DFT (r2SCAN) gives PtFeP6 [P2/c] an average volume per atom of 14.9 Å³/atom.
DFT (r2SCAN) predicts that ThSc2CsTe2 [P-3m1] has an average volume per atom of 33.1 Å³/atom.
DFT (r2SCAN) predicts that Mn2ZnN3 [R3m] has an average volume per atom of 9.7 Å³/atom.
r2SCAN+U predicts that Fe8VO3(PO4)(P2O7)3 [P1] has an average volume per atom of 11.4 Å³/atom.
r2SCAN+rVV10 gives Ti15S28 [R32] an average volume per atom of 19.5 Å³/atom.
DFT (r2SCAN) predicts that SnLi2O3 [C2/c] has an average volume per atom of 9.7 Å³/atom.
DFT (r2SCAN) gives Os2YB2 [I4/mmm] an average volume per atom of 15.1 Å³/atom.
DFT (r2SCAN) predicts that RhSrAs [P2_13] has an average volume per atom of 23.2 Å³/atom.